First-principles data

formula, system, functional, remark, result
dangling bond of N3≡Ga• type near the SiO2 interface with both polar faces of GaN, "0.7 Å into the GaN from interface 1, the Ga face, (0001), of GaN against SiO2, total charge 0, reaction: Ga-H + H2O → Ga-OH + H2", HSE, "one path at one site in one model; the molecule starts bonded to another atom; an end point may not be fully relaxed; more than one step, with one saddle converged; not checked against measurements", Ea (forward) 2.67 eV
dangling bond of N3≡Si• type near the Si3N4 interface with both polar faces of GaN, "5.1 Å into the amorphous Si3N4 from interface 2, the N face, (000-1), of GaN against Si3N4, total charge 0, reaction: Si-H + HF → Si-F + H2", r²SCAN, one path at one site in one model; not checked against measurements, "Ea (forward) 1.69 eV; back-reaction barrier, Eb,rev 0.70 eV; reaction energy, ΔE 1.00 eV"
ordinary Hf–O bond in the vicinity of the interface of amorphous HfO2 on amorphous Al2O3, "1.3 Å into the amorphous HfO2 from interface 1, total charge 0, reaction: Hf-O + H2 → Hf-H + H-O", HISS, one path at one site in one model; the bonds that change differ from those named; not checked against measurements, "Ea (forward) 0.15 eV; back-reaction barrier, Eb,rev 0.97 eV; reaction energy, ΔE -0.82 eV"
Si DB with three O nearest neighbours near the Si(001)/SiO2 interface (model #2), "2.6 Å into the amorphous SiO2 from interface 1, total charge 0, reaction: Si• + HF → Si-F + H", HISS, "one path at one site in one model; the released atom ends up bonded, not free; may include a change elsewhere in the stack; the reactants have a lower arrangement; not checked against measurements", Ea (forward) 0.43 eV
Si dangling bond back-bonded to three Si atoms near the Al2O3/Si(001) interface, "0.5 Å into the Si from interface 2, the lower (001) face of Si against Al2O3, total charge 0, reaction: Si• + H2O → Si-OH + H", r²SCAN, "one path at one site in one model; the released atom ends up bonded, not free; the start was held apart, and is no minimum; the path dips below its start; not checked against measurements", Ea (forward) 0.82 eV
an O vacancy near the interface of amorphous HfO2 on monolayer WS2, "1.1 Å into the amorphous HfO2 from interface 1, total charge +1, reaction: H in the O vacancy → the vacancy + H on a nearby anion", HSE06+D3(BJ), one path at one site in one model; not checked against measurements, "Ea (forward) 2.90 eV; back-reaction barrier, Eb,rev 0.65 eV; reaction energy, ΔE 2.25 eV"
a regular O atom near the interface of amorphous Al2O3 on amorphous InGa3Zn2O8, "1.9 Å into the amorphous Al2O3 from interface 2, total charge +1, reaction: O-H → H on another O, sought towards the channel's middle", r²SCAN, one path at one site in one model; not checked against measurements, "Ea (forward) 0.50 eV; back-reaction barrier, Eb,rev 0.19 eV; reaction energy, ΔE 0.31 eV"
a C dangling bond (backed by three Si) near the interface of SiO2 on the polar faces of 4H-SiC, "0.8 Å into the 4H-SiC from interface 2, the C face, (000-1), of 4H-SiC against SiO2, total charge 0, reaction: C-H + H′2 → C-H′ + HH′", r2SCAN+rVV10, one path at one site in one model; the same calculation in HSE06 missed its lab check, "Ea (forward) 3.35 eV; back-reaction barrier, Eb,rev 3.30 eV; reaction energy, ΔE 0.05 eV"